Simulation summary

According to HSE06+D3(BJ), HfPtSSe3 (space group P3m1) (at 3 GPa) has a calculated minimum direct energy gap of 1.356 eV.